We ran PBEsol on Be4 Cd1 S5 [P3m1, no. 156] and found that its m<sub>e</sub>* is 0.83 m_0. When Cd1 I3 [C2, no. 5] (biaxially strained by +1.6% in the (100) plane) is calculated with mBEEF (remark: doubtful), the m<sub>e</sub>* is 1.60 m_0. We ran r2SCAN on O6 Se1 Y2 [I-42m, no. 121] (under biaxial strain of -3% in the (110) plane, other dimensions fixed) and found that its m<sub>e</sub>* is 0.75 m_0. When Hg2 Rb1 Sc1 Te4 [I222, no. 23] is calculated with PBEsol, the m<sub>e</sub>* is 0.48 m_0. When Se1 Te2 [P6<sub>3</sub>mc, no. 186] (-1.5% uniaxial deformation along [0001]) is calculated with TASK, the m<sub>e</sub>* is 0.16 m_0. We ran LDA on GaAlP2 [Cm] and found that its m<sub>e</sub>* is 0.30 m_0. When ordered Bi<sub>2</sub>Te<sub>1.5</sub>S<sub>1.5</sub> [Cm, no. 8] is calculated with r2SCAN+D3(BJ), the m<sub>e</sub>* is 0.29 m_0. When Ge4 H11 N1 O2 Te1 [Pmn2<sub>1</sub>, no. 31] is calculated with rVV10, the m<sub>e</sub>* is 1.17 m_0. We ran r2SCAN on Cu2InGaS4 [I-42m] (at 3 GPa) and found that its m<sub>e</sub>* is 0.14 m_0. When Au1 P1 S2 [Pm, no. 6] is calculated with r2SCAN+D3(BJ), the m<sub>e</sub>* is 0.35 m_0. When C<sub>8</sub>H<sub>10</sub>N<sub>2</sub> [P2<sub>1</sub>/c, no. 14] (at 8 GPa) is calculated with optB88-vdW (remark: doubtful), the m<sub>e</sub>* is 1.36 m_0. When C8H20AuF6N4P [C2/m] (at 3 GPa) is calculated with HSE06+D3 (remark: doubtful), the m<sub>e</sub>* is 1.54 m_0. When Ca1 Cl3 Li1 [Cmc2<sub>1</sub>, no. 36] is calculated with vdW-DF-C09, the m<sub>e</sub>* is 1.25 m_0. When Fr2NiF6 [Fm-3m] (+0.75% biaxial strain in the (001) plane) is calculated with HSE06 (remark: doubtful), the m<sub>e</sub>* is 5.10 m_0. When Li3 Nb1 S2 Se2 [Cmm2, no. 35] is calculated with SCAN, the m<sub>e</sub>* is 1.76 m_0. When PbV<sub>2</sub>O<sub>6</sub> (lead metavanadate) [P-31m, no. 162] is calculated with r2SCAN (remark: doubtful), the m<sub>e</sub>* is 2.02 m_0. When Br1 Cl2 I1 Ni1 Rb2 [Amm2, no. 38] (keeping the Rb<sub>2</sub>PdBrCl<sub>2</sub>I lattice) is calculated with r2SCAN (remark: doubtful), the m<sub>e</sub>* is 1.13 m_0. When C5 N4 [R3c, no. 161] is calculated with PBEsol+D3(BJ) (remark: doubtful), the m<sub>e</sub>* is 3.34 m_0. When F2 Nb1 O8 V1 Zr2 [Cm, no. 8] is calculated with PBEsol (remark: doubtful), the m<sub>e</sub>* is 1.88 m_0. We ran r2SCAN+D3(BJ) on C<sub>6</sub>H<sub>6</sub>S<sub>6</sub> [P2<sub>1</sub>/c, no. 14] and found that its m<sub>e</sub>* is 1.49 m_0. We ran mBJ on ordered InGa<sub>0.5</sub>Al<sub>0.5</sub>O<sub>3</sub> [Cm, no. 8] and found that its m<sub>e</sub>* is 0.35 m_0. We ran PBEsol on cubic perovskite cesium cadmium fluoride [Pm-3m, no. 221] and found that its m<sub>e</sub>* is 0.40 m_0. We ran PBEsol on In1 La1 O4 Rb2 [P2/m, no. 10] and found that its m<sub>e</sub>* is 0.31 m_0. When PbCO<sub>3</sub> (lead carbonate) [Pmmn, no. 59] is calculated with r2SCAN, the m<sub>e</sub>* is 1.83 m_0. We ran PBEsol on Mo1 Nb2 O8 [Cmm2, no. 35] (biaxially strained by +2% in the (001) plane) and found that its m<sub>e</sub>* is 0.69 m_0. When K4F3Br [Pmmm] is calculated with HSE06, the m<sub>e</sub>* is 0.50 m_0. We ran PBEsol on ordered Si<sub>0.5</sub>Ge<sub>0.5</sub>S<sub>2</sub> [I-4, no. 82] (biaxially strained by -2% in the (100) plane) and found that its m<sub>e</sub>* is 0.71 m_0. When Al1 Hf2 O6 Rb1 [P4/mmm, no. 123] is calculated with PBEsol, the m<sub>e</sub>* is 0.47 m_0. We ran PBEsol on TeO<sub>2</sub> (tellurium dioxide) [Ima2, no. 46] (+4.5% [001]/[100] shear strain) and found that its m<sub>e</sub>* is 0.46 m_0. We ran r2SCAN+D4 on LaCuOTe (lanthanum copper oxytelluride) [P4/nmm, no. 129] and found that its m<sub>e</sub>* is 0.43 m_0. When C<sub>7</sub>H<sub>6</sub>N<sub>4</sub>S<sub>3</sub> [P-1, no. 2] is calculated with HSE12s, the m<sub>e</sub>* is 2.33 m_0. We ran HSE06 on C<sub>5</sub>H<sub>12</sub>Cl<sub>2</sub>N<sub>2</sub>Pd [P2<sub>1</sub>2<sub>1</sub>2<sub>1</sub>, no. 19] (at 4.5 GPa) and found that its m<sub>e</sub>* is 4.75 m_0.